## RbHS (rubidium bisulfide) [Cmcm]
HSE06 hybrid DFT results
volume: 27 Å³/atom

## Cs6OTe2 [P-3m1]
GGA-PBEsol results
remark: doubtful: two programs disagree under PBEsol
lowest optical phonon at the zone centre (negative if imaginary): 18.83 cm⁻¹

## MgMnNi4Au2N2 [I4/mmm], biaxially strained by -1% in the (100) plane
PBEsol+DMFT results
remark: not the ground state
largest lasting moment of a d shell in the paramagnet: 3.415 μB
largest instantaneous moment of a d shell: 3.597 μB

## SrCaNBr [R-3m]
DFT-LDA results
volume: 21 Å³/atom

## FeSi2 [Fm-3m]
r2SCAN+rVV10 results
density of states within about 0.2 eV of the Fermi level: 0.840 states/eV per atom
mean Fermi velocity: 4.283 10⁵ m/s

## Mo3Al2GaSb3 [Fmm2]
GGA-PBEsol results
volume: 17 Å³/atom

## Mg3VRh4 [R-3m]
PET-MAD-S 1.6 (machine-learned potential) results
elastic constant C44: 77.61 GPa
Poisson's ratio (Hill average): 0.268
longitudinal speed of sound in a polycrystal: 5.605 km/s
transverse speed of sound in a polycrystal: 3.157 km/s
elastic Debye temperature: 431.1 K

## ordered Sn0.5Ge0.5Se2 [Cmmm]
r2SCAN meta-GGA results
density: 5.438 g/cm³
mean distance to the nearest neighbour: 2.592 Å
lattice constant a: 8.938 Å
lattice constant b: 8.974 Å
lattice constant c: 3.862 Å
mean distance from the Se site to its 3 nearest neighbours: 2.645 Å

## ZnAl2SnAs4 [I-42m]
vdW-DF3-opt1 results
formation energy: -0.4 eV/atom

## brookite titanium(IV) oxide, -1.6% axial strain in the [001] direction
r2SCAN+D3(BJ)-ATM results
energy relative to the unstrained cell: 1.928 meV/atom
uniaxial stress, positive in tension: -3.612 GPa

## HfZrCS [P63mc]
r2SCAN meta-GGA results
lattice constant a: 3.402 Å
lattice constant c: 12.12 Å
density: 8.580 g/cm³
mean distance to the nearest neighbour: 2.389 Å

## Sn3S2Se [Immm]
GGA-PBEsol results
remark: without LO-TO splitting
highest zone-center phonon frequency: 192 cm-1